Simulation summary

| crystal | space group | method | largest persistent d-electron local moment in the paramagnet [μ_B] | maximum instantaneous local moment of a d shell [μ_B] | quasiparticle mass enhancement |
|---|---|---|---|---|---|
| V12Mo2SiGe | Fm-3 | PBEsol+DMFT | 0.173 | 1.875 | 1.244 |